Computed values

Q: What does r²SCAN give for tetragonal Mg12AuIn3 (space group P4/mmm)?
A: The real dielectric function ε1(633 nm) is -28 and the ε2 at 633 nm is 14.

Q: What does r²SCAN give for cubic BaCu3S3 (space group Pm-3n)?
A: The real dielectric function ε1(633 nm) is 4.4 and the ε2 at 633 nm is 0.45.

Q: What does r²SCAN give for Tm5Pt3 (space group P63/mcm)?
A: The real dielectric function ε1(633 nm) is -4.2 and the ε2 at 633 nm is 19.

Q: What does r²SCAN give for tetragonal Y2CoRuSi2 (space group P-4m2)?
A: The real dielectric function ε1(633 nm) is 1.6 and the ε2 at 633 nm is 15.

Task: estimate the r²SCAN result for hexagonal Co5Zn (space group P-62m).
Answer: real dielectric function ε1(633 nm) -14 and ε2 at 633 nm 26

Task: estimate the r²SCAN result for CsCl-type LaMg.
Answer: real dielectric function ε1(633 nm) -9.7 and ε2 at 633 nm 18

Q: What does r²SCAN give for Ra5Al5Pb (space group P-6m2)?
A: The real dielectric function ε1(633 nm) is 1.6 and the ε2 at 633 nm is 24.

Task: estimate the r²SCAN result for tetragonal Ba2Zn3In5 (space group P-4m2).
Answer: real dielectric function ε1(633 nm) -5.6 and ε2 at 633 nm 22

Task: estimate the r²SCAN result for hexagonal HfN (space group P63/mmc).
Answer: real dielectric function ε1(633 nm) -8.5 and ε2 at 633 nm 33

Task: estimate the r²SCAN result for tetragonal ZrNb2Ga2 (space group P4/mbm).
Answer: real dielectric function ε1(633 nm) 4.3 and ε2 at 633 nm 18

Q: What does r²SCAN give for MgIr2Ga2 (space group P4/mbm)?
A: The real dielectric function ε1(633 nm) is -0.14 and the ε2 at 633 nm is 18.

Task: estimate the r²SCAN result for Zr6CoGe2 (space group P-62m).
Answer: real dielectric function ε1(633 nm) -0.90 and ε2 at 633 nm 18

Task: estimate the r²SCAN result for hexagonal ErCuPb (space group P63mc).
Answer: real dielectric function ε1(633 nm) 14 and ε2 at 633 nm 36

Task: estimate the r²SCAN result for trigonal V8Al4C3N (space group P-3m1).
Answer: real dielectric function ε1(633 nm) 8.8 and ε2 at 633 nm 13

Task: estimate the r²SCAN result for Ni2AuAl3 (space group P4/mmm).
Answer: real dielectric function ε1(633 nm) -3.9 and ε2 at 633 nm 21

Task: estimate the r²SCAN result for orthorhombic Ba3Mg4Ga4 (space group Immm).
Answer: real dielectric function ε1(633 nm) 0.55 and ε2 at 633 nm 24